When GaAs (F-43m) at a substitutional C doping level of 8.1×10²⁰ cm⁻³ (As-site dopant fraction x = 3.7%) (periodic dopants in the neutral charge state, lattice vectors of the r2SCAN-relaxed undoped host, spin-orbit effects omitted) is calculated with LAK on r2SCAN geometries (remark: not checked against measurements), the energy of the conduction valley at L relative to the band edge (undoped host) is 0.272 eV and the change on doping in the energy of the conduction valley at L relative to the band edge is 0.221 eV. We ran LAK on r2SCAN geometries on SiGe (F-43m) at a substitutional C doping level of 2.2×10²⁰ cm⁻³ (Si-site dopant fraction x = 0.926%) (ordered alloy, periodic dopants in charge state q = 0, undoped lattice parameters from r2SCAN, w/o SOC) (remark: not checked against measurements) and found that its energy of the conduction valley at L relative to the band edge (undoped host) is 0.451 eV and its change on doping in the energy of the conduction valley at L relative to the band edge is -0.061 eV. We ran TASK on r2SCAN geometries on SiGe (F-43m) at a substitutional Sb doping level of 2.2×10²⁰ cm⁻³ (Si-site dopant fraction x = 0.926%) (ordered alloy, periodic dopants in charge state q = 0, undoped lattice parameters from r2SCAN, w/o SOC) (remark: not checked against measurements) and found that its energy of the conduction valley at L relative to the band edge (undoped host) is 0.541 eV and its change on doping in the energy of the conduction valley at L relative to the band edge is 0.006 eV. We ran HSE06 on r2SCAN geometries on SiGe (F-43m) at a substitutional Tl doping level of 7.3×10²⁰ cm⁻³ (Ge-site dopant fraction x = 3.12%) (ordered alloy, periodic dopants in charge state q = 0, undoped lattice parameters from r2SCAN, w/o SOC) (remark: not checked against measurements) and found that its energy of the conduction valley at L relative to the band edge (undoped host) is 0.427 eV and its change on doping in the energy of the conduction valley at L relative to the band edge is 0.011 eV. We ran r2SCAN on SiGe (F-43m) with Sn on 3.12% of the Si sites (7.3×10²⁰ cm⁻³) (ordered alloy, periodic array of neutral dopants, at the undoped r2SCAN lattice, no spin-orbit coupling) (remark: not checked against measurements) and found that its energy of the conduction valley at L relative to the band edge (undoped host) is 0.421 eV and its change on doping in the energy of the conduction valley at L relative to the band edge is 0.018 eV. When Se-doped GaAs (F-43m, 6.25% of As sites substituted, 1.4×10²¹ cm⁻³) (periodic dopants in the neutral charge state, lattice vectors of the r2SCAN-relaxed undoped host, spin-orbit effects omitted) is calculated with LAK on r2SCAN geometries (remark: not checked against measurements), the energy of the conduction valley at L relative to the band edge (undoped host) is 0.276 eV and the change on doping in the energy of the conduction valley at L relative to the band edge is 0.074 eV. We ran LAK on r2SCAN geometries on Si-doped GaAs (F-43m, 6.25% of Ga sites substituted, 1.4×10²¹ cm⁻³) (periodic dopants in the neutral charge state, lattice vectors of the r2SCAN-relaxed undoped host, spin-orbit effects omitted) (remark: not checked against measurements) and found that its energy of the conduction valley at L relative to the band edge (undoped host) is 0.276 eV and its change on doping in the energy of the conduction valley at L relative to the band edge is 0.004 eV. When Al-doped SiGe (F-43m, 6.25% of Si sites substituted, 1.5×10²¹ cm⁻³) (ordered alloy, periodic dopants in charge state q = 0, undoped lattice parameters from r2SCAN, w/o SOC) is calculated with HSE06 on r2SCAN geometries (remark: not checked against measurements), the energy of the conduction valley at L relative to the band edge (undoped host) is 0.426 eV and the change on doping in the energy of the conduction valley at L relative to the band edge is 0.067 eV. When SiGe (F-43m) with Ga on 1.56% of the Ge sites (3.7×10²⁰ cm⁻³) (ordered alloy, periodic array of neutral dopants, at the undoped r2SCAN lattice, no spin-orbit coupling) is calculated with TASK on r2SCAN geometries (remark: not checked against measurements), the energy of the conduction valley at L relative to the band edge (undoped host) is 0.541 eV and the change on doping in the energy of the conduction valley at L relative to the band edge is -0.002 eV. When SiGe (F-43m) at a substitutional Al doping level of 8.7×10²⁰ cm⁻³ (Si-site dopant fraction x = 3.7%) (ordered alloy, periodic dopants in charge state q = 0, undoped lattice parameters from r2SCAN, w/o SOC) is calculated with HSE06 on r2SCAN geometries (remark: not checked against measurements), the energy of the conduction valley at L relative to the band edge (undoped host) is 0.430 eV and the change on doping in the energy of the conduction valley at L relative to the band edge is 0.014 eV. When SiGe (F-43m) with Pb on 3.12% of the Ge sites (7.3×10²⁰ cm⁻³) (ordered alloy, periodic array of neutral dopants, at the undoped r2SCAN lattice, no spin-orbit coupling) is calculated with HSE06 on r2SCAN geometries (remark: not checked against measurements), the energy of the conduction valley at L relative to the band edge (undoped host) is 0.427 eV and the change on doping in the energy of the conduction valley at L relative to the band edge is 0.010 eV. When GaAs (F-43m) with C on 3.7% of the Ga sites (8.1×10²⁰ cm⁻³) (periodic array of neutral dopants, at the undoped r2SCAN lattice, no spin-orbit coupling) is calculated with HSE06 on r2SCAN geometries (remark: not checked against measurements; its carriers are neither clearly free nor bound), the energy of the conduction valley at L relative to the band edge (undoped host) is 0.405 eV. When SiGe (F-43m) at a substitutional N doping level of 3.7×10²⁰ cm⁻³ (Si-site dopant fraction x = 1.56%) (ordered alloy, periodic dopants in charge state q = 0, undoped lattice parameters from r2SCAN, w/o SOC) is calculated with LAK on r2SCAN geometries (remark: not checked against measurements), the energy of the conduction valley at L relative to the band edge (undoped host) is 0.451 eV. When B-doped SiGe (F-43m, 6.25% of Si sites substituted, 1.5×10²¹ cm⁻³) (ordered alloy, periodic dopants in charge state q = 0, undoped lattice parameters from r2SCAN, w/o SOC) is calculated with TASK on r2SCAN geometries (remark: not checked against measurements), the energy of the conduction valley at L relative to the band edge (undoped host) is 0.541 eV and the change on doping in the energy of the conduction valley at L relative to the band edge is -0.061 eV. When Ge-doped GaAs (F-43m, 6.25% of Ga sites substituted, 1.4×10²¹ cm⁻³) (periodic dopants in the neutral charge state, lattice vectors of the r2SCAN-relaxed undoped host, spin-orbit effects omitted) is calculated with r2SCAN (remark: not checked against measurements), the energy of the conduction valley at L relative to the band edge (undoped host) is 0.411 eV and the change on doping in the energy of the conduction valley at L relative to the band edge is 0.083 eV. We ran TASK on r2SCAN geometries on GaAs (F-43m) at a substitutional Ge doping level of 6.9×10²⁰ cm⁻³ (As-site dopant fraction x = 3.12%) (periodic dopants in the neutral charge state, lattice vectors of the r2SCAN-relaxed undoped host, spin-orbit effects omitted) (remark: not checked against measurements) and found that its energy of the conduction valley at L relative to the band edge (undoped host) is 0.337 eV and its change on doping in the energy of the conduction valley at L relative to the band edge is -0.009 eV.